hybrid DFT (HSE06) predicts that the Al-vacancy pair (Al_B–V_N) in hexagonal boron nitride (at the measured lattice, charge 0, spin 1/2, about C2 symmetry, nucleus: B with 3 N at 1.44 Å, 2.47 Å from the atom with the most spin, mean of 2 alike) has a CQ(¹¹B) of 3.73 MHz, a η_EFG of 0.04, an atomic spin population (Voronoi partitioning) of 0.012 electrons, a s-projected spin magnetization within the atom's PAW sphere of 0.003 electrons and a p-projected spin magnetization within the atom's PAW sphere of 0.009 electrons.